| compound | space group | system | functional | remark | result |
|---|---|---|---|---|---|
| Nb4AlGeC2 | P-6m2 | - | SevenNet-l3i5 (machine-learned potential) | - | mean atomic volume 14.7 Å³/atom |
| rhombohedral AcOH | R-3m, No. 166 | (10-10) surface plane, 7.2 Å film | HISS | - | E<sub>vac</sub> − E<sub>VBM</sub> 5.37 eV |
| PbCd3S4 | Cm | (010) surface, 4.2 Å film | HISS+SOC | - | CBM depth below vacuum 3.08 eV |
| rhombohedral Mg<sub>8</sub>N<sub>4</sub>HF<sub>3</sub> | R-3m, No. 166 | - | LC-ωPBE | doubtful: it includes the strain energy of another functional's geometry | energy of mixing ΔE<sub>mix</sub> (reference states: Mg<sub>2</sub>NF and Mg<sub>2</sub>NH, both in space group Fd-3m) 2.221 meV atom⁻¹ |
| Co5NiAl6 | P2/m | In substituting for Al (site 3 of 3), 1 in 18 | r2SCAN+rVV10 | - | density of states within about 0.4 eV of the Fermi energy 0.523 states/eV per atom |
| tetragonal Sc<sub>4</sub>Ge<sub>2</sub>O | I4/mmm, No. 139 | silicon atom occupying a germanium lattice site, 1 in 10 | PET-MAD-S 1.6 (machine-learned potential) | - | ΔE<sub>sub</sub> 0.33 eV |
| Fe<sub>3</sub>Ga | - | (10-10)-oriented slab, about 13 Å thick | PBEsol | - | electron work function 4.76 eV |
| Ti2Mo8Ge3Si3 | P1 | neutral Ge vacancy (next to 2 Ge and 8 Mo), 32-atom cell | r²SCAN | - | mean outward displacement of first-shell atoms from the defect site -0.046 Å; largest host-atom relaxation distance 0.225 Å |
| orthorhombic BaSr<sub>2</sub>TaN<sub>3</sub> | Amm2, No. 38 | - | SG4 | doubtful: it includes the strain energy of another functional's geometry | formation energy -0.83 eV/atom |
| tetragonal Hf<sub>4</sub>Ru<sub>5</sub>Sn | P4/mmm, No. 123 | (110) surface plane, 9.1 Å film | HSE06 | doubtful: it includes the strain energy of another functional's geometry | specific surface energy 2.32 J/m² |
| tetragonal Mn<sub>5</sub>ZnGa<sub>4</sub> | P4/mmm, No. 123 | - | PBEsol | - | cell parameter a 2.677 Å; lattice parameter c 17.72 Å |
| triclinic Ir<sub>6</sub>Pt<sub>4</sub>NiPd | P-1, No. 2 | - | PBEsol | - | longitudinal sound speed in the polycrystalline material 5.040 km s⁻¹; transverse elastic wave velocity in the polycrystal 2.702 km s⁻¹; Debye temperature from elastic wave velocities 371.5 K |